First-principles data

Crystal  Space group  Theory  Average volume per atom [A^3/atom]
Ga2Al4O7  P-3, No. 147  DFT (r2SCAN)  11
RbKAgO(NO3)  P2, No. 3  DFT (r2SCAN)  19